DFT results

a PtSn2(001) slab (P21/c) (12.0 Å slab) was studied in r²SCAN, where its surface energy equals 0.8 J/m².
Within r²SCAN, a Sn5BiSe6(010) slab (C2/m) (12.4 Å slab) is found to have a surface energy of 0.2 J/m².
Within r2SCAN+SOC, a Ta3W2Ru(110) slab (P4/mmm) (9.0 Å slab) (remark: doubtful: it includes the strain energy of another functional's geometry) is found to have a surface energy of 3.1 J/m².
Within HSE03, a La4PdNi(101) slab (P4/mcc) (9.5 Å slab) (remark: doubtful: it includes the strain energy of another functional's geometry) is found to have a surface energy of 0.7 J/m².